DFT results

At the PBEsol level, RuWN (Imma) shows a formation energy per atom of 0.03 eV per atom. According to PET-MAD-S 1.6+D3(BJ) (machine-learned potential), 4H-SnS2 (P63mc) (-1% biaxial strain in the (0001) plane) has a volume per atom of 22.6 A^3/atom. At the TASK level, ordered Cs0.5Rb0.5Li2Bi (Pmm2) shows an effective mass of electrons of 0.26 mₑ. At the PBEsol level, Zn3MoN4 (Pmn21) (-3% biaxial strain in the (001) plane) shows a strain energy per atom of 19.49 meV atom⁻¹ and a mean in-plane stress (negative in compression) of -8.903 GPa. At the PBEsol+DMFT level, ZrTi (P-6m2) (3 + 3 superlattice) shows a long-time d-shell moment in the paramagnet (maximum over sites) of 0.156 μB, a largest instantaneous d-electron local moment of 1.671 μB and a QP mass enhancement of 1.117. According to HSE06, K3Bi3TeS2Se3 (Cm) has a calculated band-gap energy of 1.74 eV. According to revTPSS, CaAg2Ge2 (I4/mmm) (-1% strain applied along the [110] axis) has a near-Fermi-level density of states (DOS, window half-width ≈ 0.2 eV) of 0.296 states/eV per atom. According to DD-RSH-CAM, ordered In0.25Al0.75Sb0.25As0.75 (P3m1) (-1.5% biaxial strain parallel to (10-10)) has a calculated direct band gap of 1.165 eV.